second transition state (TS2) on the pathway in which HF2⁻ attacks Ge(OH)F2-OGe(OH)3 (a cluster representing GeO2) in water and breaks its Ge–O bond, 3 further explicit waters, etchant at 1 mol/L, associative path; at this point: Ge-F forms and H transfer by ωB97M-V/SMD//B3LYP-D4 → WBI of the forming Ge–F bond 0.09